{"compound": "Ag in place of one Ti atom 5.1 Å below the Si/Ti-terminated Ti5Si3(0001) surface", "method": "rev-vdW-DF2", "remark": "not fully relaxed", "height of Ag above the clean surface's top atoms [Å]": -5.11, "displacement of Ag from the lattice site [Å]": 0.11, "distance from Ag to the nearest Si [Å]": 2.62, "distance from Ag to the nearest Ti [Å]": 3.06, "Bader charge of Ag [e]": -0.57, "largest displacement of a host atom [Å]": 0.20}